First-principles data

compound; space group; system; method; result
rhombohedral CuKRb₂Cs₂As₂; R3̄m; lattice fixed to that of Cs₂Rb₂KCuSb₂; DFT-HSE06; average electron effective mass 0.18 m₀
tetragonal YSe₂ (yttrium diselenide); P4/nmm; -; DFT-HSE06; calculated electronic band gap 0.00 eV
orthorhombic VMg₂O₃; Immm; -1% axial strain in the [010] direction; DFT-HSE06; "maximum distance from O to its first-shell neighbors 2.160 Å; ⟨ε⊥⟩ 0.198 %"
orthorhombic In₂Cu₅; Cccm; -; DFT-r2SCAN; "ρ_calc 8.964 g/cm^3; average nearest-neighbor distance 2.542 Å; a 6.503 Å; lattice parameter b 11.38 Å; c 5.481 Å; avg. 1NN shell distance (Cu site) 2.658 Å"